Calculated properties

* Zr2Fe3Si in P63/mmc, (10-10) surface, 12.8 Å film: N12 (remark: doubtful: it includes the strain energy of another functional's geometry) surface formation energy 2.77 J m-2
* Sr$_{2}$Ag in Pnma, #62, (0 0 1) facet, 11.1 Å thick film: HSE06 (remark: doubtful: it includes the strain energy of another functional's geometry) surface formation energy 0.43 J m-2
* Na3Ca2TaO6 in Fddd, (001) surface, 14.6 Å film: HSE06 surface formation energy 1.02 J m-2
* La$_{3}$Pt$_{2}$Cu$_{4}$ in C2/m, #12, (0 0 1) facet, 8.0 Å thick film: HSE06 (remark: doubtful: it includes the strain energy of another functional's geometry) surface formation energy 0.92 J m-2
* La$_{2}$Au$_{2}$Al in P4/mbm, #127, (1 0 1) facet, 10.8 Å thick film: vdW-DF3-opt1 (remark: doubtful: it includes the strain energy of another functional's geometry) surface formation energy 1.15 J m-2
* SnGe$_{4}$Se$_{4}$Te in R3m, #160, (11-20) facet, 4.0 Å thick film: PBEsol surface formation energy 0.27 J m-2
* La2Rh3Zn in P63/mmc, (10-10) surface, 9.6 Å film: r²SCAN+SOC (remark: doubtful: it includes the strain energy of another functional's geometry) surface formation energy 1.31 J m-2
* MgHg$_{2}$Te$_{3}$ in Cmc2$_{1}$, #36, (1 0 0) facet, 20.6 Å thick film: HISS (remark: doubtful: it includes the strain energy of another functional's geometry) surface formation energy 0.13 J m-2
* FeIrGa in P-62m, #189, (10-10) facet, 16.4 Å thick film: HSE06 (remark: doubtful: it includes the strain energy of another functional's geometry) surface formation energy 1.96 J m-2
* BaSr$_{2}$RhO$_{5}$ in Immm, #71, (0 1 0) facet, 8.9 Å thick film: PET-OMat-S (machine-learned potential) surface formation energy 1.25 J m-2
* CaHgO2 in P63/mmc, (11-20) surface, 5.3 Å film: PBEsol surface formation energy 0.64 J m-2
* RuCoGaGe in F-43m, #216, (1 1 0) facet, 10.4 Å thick film: LDA (remark: doubtful: it includes the strain energy of another functional's geometry) surface formation energy 1.50 J m-2
* HfNi$_{2}$B$_{2}$ in I4/mmm, #139, (1 0 0) facet, 6.8 Å thick film: r²SCAN surface formation energy 3.31 J m-2
* Ca$_{6}$Zn$_{5}$Sn in Immm, #71, (0 0 1) facet, 7.7 Å thick film: OFR2 (remark: doubtful: it includes the strain energy of another functional's geometry) surface formation energy 0.76 J m-2
* TaCoAl$_{2}$ in P4/mmm, #123, (1 1 0) facet, 6.0 Å thick film: HSE06 (remark: doubtful: it includes the strain energy of another functional's geometry) surface formation energy 1.87 J m-2
* ScFe4As2 in P42/mnm, (100) surface, 10.4 Å film: HSE06 (remark: doubtful: it includes the strain energy of another functional's geometry) surface formation energy 1.22 J m-2
* Pd$_{2}$AgCuIn in R3m, #160, (11-20) facet, 8.7 Å thick film: N12 (remark: doubtful: it includes the strain energy of another functional's geometry) surface formation energy 0.72 J m-2
* Fe$_{6}$CoPt$_{2}$Ni in P4mm, #99, (1 1 0) facet, 5.8 Å thick film: HSE06 (remark: doubtful: it includes the strain energy of another functional's geometry) surface formation energy 2.12 J m-2
* In2AsSb in P4/nmm, (100) surface, 8.5 Å film: mBEEF (remark: doubtful: it includes the strain energy of another functional's geometry) surface formation energy 0.29 J m-2
* TlI$_{3}$ (thallium triiodide) in Pnma, #62, (0 0 1) facet, 9.6 Å thick film: HSE06 surface formation energy 0.03 J m-2
* Ti$_{2}$Ge in I4/mmm, #139, (0 0 1) facet, 21.4 Å thick film: HISS (remark: doubtful: it includes the strain energy of another functional's geometry) surface formation energy 1.69 J m-2
* Al$_{5}$P$_{2}$AsSb$_{2}$ in Imm2, #44, (1 0 0) facet, 6.1 Å thick film: PBEsol+D3 (remark: doubtful: it includes the strain energy of another functional's geometry) surface formation energy 0.98 J m-2
* IrPTe in P2$_{1}$/c, #14, (0 0 1) facet, 6.0 Å thick film: SevenNet-l3i5 (machine-learned potential) surface formation energy 0.64 J m-2
* perovskite zinc metagermanate in Pnma, #62, (0 0 1) facet, 7.5 Å thick film: HSE06 surface formation energy 1.21 J m-2